First-principles data

Formula; Symmetry; System; Method; Result; measured
NpLi3NaO5; Cm; -; DFT-PBEsol; "theoretical density 5.636 g/cm³; average nearest-neighbor distance 2.051 Å; unit cell dimension a 9.711 Å; length of lattice vector b 4.439 Å; c-axis length 6.845 Å; lattice parameter β (conventional cell) 133.9 deg"; -
ZrHfCTe; P-3m1; (11-20) surface, thickness t = 7.0 Å; DFT (r2SCAN); "average nearest-neighbor distance 2.396 Å; vertical distance between the film's topmost and bottommost nuclei 6.503 Å; min. internuclear distance 2.208 Å"; -
Al9CuAgTi; P4mm; -; hybrid DFT (HSE06); D(E) averaged from about 0.4 eV below to about 0.4 eV above E_F 0.343 states/eV per atom; -
orthorhombic WP2; -; sodium on the tungsten site, 1/12 substitution; r2SCAN+SOC; D(E) averaged from about 0.4 eV below to about 0.4 eV above E_F 0.218 states/eV per atom; -
PdPt8; I4/mmm; (110) surface, thickness t = 11.7 Å; DFT-PBEsol; D(E) averaged from about 0.2 eV below to about 0.2 eV above E_F 1.841 states/eV per atom; -
Al2CuAgSe4; I-42m; -; hybrid DFT (HSE06); volume per atom 23.3 Å³/atom; -
o-HfO2; Pca21; -; HISS; calculated minimum vertical band gap 7.267 eV; HfO2 (phase not stated): smallest direct gap = 5.9 eV
D022 NbAl3; I4/mmm; Rh substituting for Al (site 2 of 2), 1 in 27; r2SCAN+SOC; energy of substitution 0.23 eV; -
NbPt6Ni2; C2/m; (100) surface, 5.5 Å film; hybrid DFT (HSE06); D(E) averaged from about 0.2 eV below to about 0.2 eV above E_F 0.511 states/eV per atom; -
PtFe4; I4/m; (110) surface, thickness t = 4.6 Å; DFT-PBEsol; vacuum work function 4.07 eV; -
ZrY2CaAs4; P2/m; -; DFT (r2SCAN); "unit cell dimension a 6.996 Å; length of lattice vector b 4.057 Å; c-axis length 7.073 Å"; -
ordered BaIn3.5Al0.5; P-4m2; -; DFT (r2SCAN); D(E) averaged from about 0.4 eV below to about 0.4 eV above E_F 0.267 states/eV per atom; -
Y5ScAl4; P4/mmm; (110) surface, 5.0 Å film; hybrid DFT (HSE06); calculated energy band gap 0.00 eV; -
CuPt6Co5; -; thin (010)-oriented layer, approximately 11 Å in thickness, {110}-oriented in the parent tetragonal frame, iridium in place of the outermost cobalt; DFT-PBEsol; "average nearest-neighbor distance 2.597 Å; thickness excluding van der Waals radii 9.643 Å; minimum distance d_min from a substitution site to any atom in the rest of the slab 2.573 Å"; -
RuHf2Ge2; P4/mbm; -; SevenNet-0 (machine-learned potential); bulk modulus 173 GPa; -
PtS2; R-3m; -; SCAN; calculated minimum vertical band gap 1.419 eV; -